Simulation summary

Ca2Pd5In (space group No. 139) was studied in DFT-r2SCAN, where its principal EFG component Vzz at the Ca site equals -0.24 ×10²¹ V/m², its electric field gradient asymmetry η at the calcium nucleus equals 0.32, its magnitude of e²qQ/h at the Ca site equals 0.240 MHz, its highest-frequency Ca NQR line equals 0.051 MHz, its principal EFG component Vzz at the In site equals -1.94 ×10²¹ V/m² and its electric field gradient asymmetry η at the indium nucleus equals 0.00.

CaRh4As2 (space group P42/mnm) was studied in DFT-r2SCAN, where its principal EFG component Vzz at the Ca site equals -2.06 ×10²¹ V/m², its electric field gradient asymmetry η at the calcium nucleus equals 0.95, its magnitude of e²qQ/h at the Ca site equals 2.03 MHz, its highest-frequency Ca NQR line equals 0.393 MHz, its principal EFG component Vzz at the Rh site equals -5.67 ×10²¹ V/m² and its electric field gradient asymmetry η at the rhodium nucleus equals 0.66.